First-principles data

When PtCuGa4 [P4/mmm] is calculated with PET-OMat-S (machine-learned potential), the isotropic shear modulus μ (Hill approximation) is 23.84 GPa, the E_VRH is 65.32 GPa, the elastic stiffness coefficient c11 is 118.5 GPa, the elastic stiffness coefficient c12 is 58.89 GPa, the elastic stiffness coefficient c13 is 72.09 GPa and the elastic stiffness coefficient c33 is 111.5 GPa.

We ran MACE-MPA-0 (machine-learned potential) on orthorhombic Hf2TaNbC4 [Pmm2, no. 25] and found that its isotropic shear modulus μ (Hill approximation) is 212.1 GPa, its E_VRH is 520.0 GPa, its Voigt-Reuss-Hill Poisson ratio ν_VRH is 0.226, its longitudinal sound velocity v_l (polycrystalline) is 7.101 km/s, its shear sound speed (polycrystalline) is 4.224 km/s and its Debye temperature from elastic constants is 610.6 K.

When tetragonal Mg2ZnSe2Te [I-4m2, no. 119] is calculated with PET-OMat-S (machine-learned potential), the isotropic shear modulus μ (Hill approximation) is 16.44 GPa, the E_VRH is 43.81 GPa, the elastic stiffness coefficient c11 is 71.87 GPa, the elastic stiffness coefficient c12 is 22.07 GPa, the elastic stiffness coefficient c13 is 36.19 GPa and the elastic stiffness coefficient c33 is 59.65 GPa.

When tetragonal ordered Pd2Ge0.5Si0.5 [P4/mmm, no. 123] is calculated with MACE-MPA-0 (machine-learned potential), the isotropic shear modulus μ (Hill approximation) is 36.82 GPa, the E_VRH is 100.9 GPa, the elastic stiffness coefficient c11 is 180.7 GPa, the elastic stiffness coefficient c12 is 102.6 GPa, the elastic stiffness coefficient c13 is 111.3 GPa and the elastic stiffness coefficient c33 is 159.5 GPa.

We ran DFT-PBEsol on tetragonal In2Al2AsBi3 [P-4m2, no. 115] and found that its isotropic shear modulus μ (Hill approximation) is 17.87 GPa, its E_VRH is 47.20 GPa, its elastic stiffness coefficient c11 is 68.58 GPa, its elastic stiffness coefficient c12 is 30.02 GPa, its elastic stiffness coefficient c13 is 34.71 GPa and its elastic stiffness coefficient c33 is 58.55 GPa.

When orthorhombic GaAl3AsSb3 [Amm2, no. 38] is calculated with DFT-PBEsol, the isotropic shear modulus μ (Hill approximation) is 29.66 GPa, the E_VRH is 75.55 GPa, the Voigt-Reuss-Hill Poisson ratio ν_VRH is 0.274, the Vickers hardness H_V from an empirical formula is 4.479 GPa, the longitudinal sound velocity v_l (polycrystalline) is 4.619 km/s and the shear sound speed (polycrystalline) is 2.579 km/s.

When trigonal Al3P2As [P3m1, no. 156] is calculated with PET-OMat-S (machine-learned potential), the isotropic shear modulus μ (Hill approximation) is 44.13 GPa, the E_VRH is 111.1 GPa, the elastic stiffness coefficient c11 is 143.6 GPa, the elastic stiffness coefficient c12 is 47.73 GPa, the elastic stiffness coefficient c13 is 38.39 GPa and the elastic stiffness coefficient c33 is 153.5 GPa.

When monoclinic MgCd2C3N6 [C2/m, no. 12] is calculated with PET-OMAD-S (machine-learned potential), the isotropic shear modulus μ (Hill approximation) is 24.92 GPa, the E_VRH is 68.76 GPa, the highest zone-center phonon frequency of the computed cell is 2055 cm^-1, the MgCN2–CdCN2 mixing energy (R-3m endmembers as reference) is 0.305 meV/atom, the Voigt-Reuss-Hill Poisson ratio ν_VRH is 0.380 and the longitudinal sound velocity v_l (polycrystalline) is 5.556 km/s.